Simulation summary

1. 2H-WS2 (P63/mmc) with N on 2.08% of the S sites (7.7×10²⁰ cm⁻³), bulk layered crystal, periodic array of neutral dopants, at the undoped r2SCAN+rVV10 lattice, no spin-orbit coupling: LAK on r²SCAN+rVV10 geometries (remark: the same calculation in HSE06 missed its lab check) calculated change in the band gap on doping (between the host-like band edges) -0.109 eV
2. InGaZnO4 (R3m) with Al on 11.1% of the Ga sites (1.4×10²¹ cm⁻³), crystal with Ga and Zn in separate layers, periodic array of neutral dopants, at the undoped r2SCAN lattice, no spin-orbit coupling: HSE06 on r²SCAN geometries (remark: this method missed its lab check) calculated change in the band gap on doping (between the host-like band edges) 0.047 eV
3. germanium (space group Fd-3m) with a substitutional boron concentration of 1.4×10²¹ atoms/cm³ (3.12 at.%), non-SOC calculation, ordered array of neutral impurities, host at its undoped r2SCAN lattice constants, conduction band edge defined at L: r2SCAN (remark: the same calculation in HSE06 missed its lab check; the band edge that is followed isn't the host's outermost in this method) calculated change in the band gap on doping (between the host-like band edges) -0.057 eV
4. InP (F-43m) at a substitutional Ge doping level of 6.1×10²⁰ cm⁻³ (P-site dopant fraction x = 3.12%), ordered doping with neutral centers, lattice parameters constrained to undoped r2SCAN+rVV10 values, excluding spin-orbit coupling: HSE06 on r²SCAN geometries (remark: this method missed its lab check) calculated change in the band gap on doping (between the host-like band edges) -0.135 eV
5. P-4m2 Si₃Ge with 7.5×10²⁰ Al atoms/cm³ occupying 2.08% of the Si positions, ordered alloy, periodic array of neutral dopants, site beside 2 Si and 2 Ge, at the undoped r2SCAN lattice, site symmetry mm2, no spin-orbit coupling: r2SCAN (remark: the same calculation in HSE06 missed its lab check; another form is close in energy, and other methods may prefer it) calculated change in the band gap on doping (between the host-like band edges) -0.046 eV
6. SiGe (F-43m) at a substitutional Sn doping level of 3.7×10²⁰ cm⁻³ (Ge-site dopant fraction x = 1.56%), periodically doped ordered alloy, neutral impurities, r2SCAN cell parameters from before doping, excluding SOC: HSE06 on r²SCAN geometries (remark: this method missed its lab check) calculated change in the band gap on doping (between the host-like band edges) -0.012 eV
7. InGaZnO4 (R3m) with Al on 4% of the Ga sites (4.9×10²⁰ cm⁻³), crystal with Ga and Zn in separate layers, periodic array of neutral dopants, at the undoped r2SCAN lattice, no spin-orbit coupling: r2SCAN (remark: the same calculation in HSE06 missed its lab check) calculated change in the band gap on doping (between the host-like band edges) 0.021 eV
8. SiGe (F-43m) at a substitutional P doping level of 2.2×10²⁰ cm⁻³ (Ge-site dopant fraction x = 0.926%), periodically doped ordered alloy, neutral impurities, r2SCAN cell parameters from before doping, excluding SOC: r2SCAN (remark: the same calculation in HSE06 missed its lab check) calculated change in the band gap on doping (between the host-like band edges) -0.010 eV